Calculations on ScTi3Ag4 in I4mm with RPA@r2SCAN yield a formation energy of -0.06 eV atom⁻¹.

Calculations on Sc4SiSeS2 in P2/m, No. 10 with MS-PBEl (remark: doubtful: it includes the strain energy of another functional's geometry) yield a formation energy of -1.54 eV atom⁻¹.

With PET-MAD-S 1.6 (machine-learned potential), we obtain for Y3AgAl3Ge2 in P-62m a formation energy of -0.70 eV atom⁻¹.

Calculations on the Au-Sn-In compound Au3Sn2In in P-6m2, No. 187 with DFT-PBEsol yield a formation energy of 0.02 eV atom⁻¹.

Calculations on titanium iridium silicide (TiIrSi2) in Pmn21, No. 31 with DFT-HSE06 (remark: doubtful: it includes the strain energy of another functional's geometry) yield a formation energy of -0.67 eV atom⁻¹.

Calculations on GeV2S4Se2 in P-3m1 with vdW-DF2 yield a formation energy of -0.61 eV atom⁻¹.

With DFT-HSE06, we obtain for yttrium ruthenium gallium boride (YRu2Ga2B) in P4/mmm, No. 123 (remark: doubtful: it includes the strain energy of another functional's geometry) a formation energy of -0.75 eV atom⁻¹.

With rMS-RPBEl, we obtain for MoAl2Sr2BaO9 in P-3m1, No. 164 a formation energy of -2.61 eV atom⁻¹.

With DFT-r2SCAN, we obtain for FeTe5 in C2/m (remark: doubtful) a formation energy of 0.06 eV atom⁻¹.

Calculations on Pb2Si in Imma with DFT-PBEsol yield a formation energy of 0.34 eV atom⁻¹.

Calculations on HfZrMoN3 in P63mc with optB88-vdW (remark: doubtful: it includes the strain energy of another functional's geometry) yield a formation energy of -1.40 eV atom⁻¹.

With BEEF-vdW, we obtain for CsBrF2 in P63/mmc, No. 194 a formation energy of -1.94 eV atom⁻¹.

With DFT-r2SCAN, we obtain for AuLuSSe in R-3m, No. 166 a formation energy of -1.20 eV atom⁻¹.

Calculations on hafnium aluminum phosphide (Hf4AlP) in I422, No. 97 with DFT-PBEsol yield a formation energy of -0.72 eV atom⁻¹.

With r2SCAN+rVV10+SOC, we obtain for the Ta-Al compound TaAl in P21/m, No. 11 a formation energy of -0.27 eV atom⁻¹. In experiments on TaAl (phase not stated), the formation enthalpy is -19.2 kcal/mol (298 K).

Calculations on the Fe-Al-Ga compound FeAlGa in Fdd2, No. 43 with r2SCAN+rVV10 yield a formation energy of -0.09 eV atom⁻¹.